DFT results

compound, system, method, remark, ¹⁷O QCC (C_Q) [MHz]
amorphous InGaZnO4, "O atom (bonded to 2 In, 1 Ga and 1 Zn at 1.86 to 2.33 Å), defect-free, quenched sample 2", r2SCAN with semicore states, such values missed their lab check; a learned potential made the glass, 1.76